crystal  symmetry  case  method  result
CsAuS  Cmcm, #63  As_{S} defect, 1 of 8 replaced  DFT-HSE06  computed largest gap near EF 1.302 eV; computed HOMO-LUMO gap 1.302 eV; net μ_spin per cell 1 Bohr magnetons; maximum atom-resolved spin moment 0.366 Bohr magnetons
Zr4CuSe4S4  F-43m  (001) surface, 10.4 Å film  DFT (LDA)  near-Fermi-level density of states (DOS, window half-width ≈ 0.2 eV) 0.310 states/eV per atom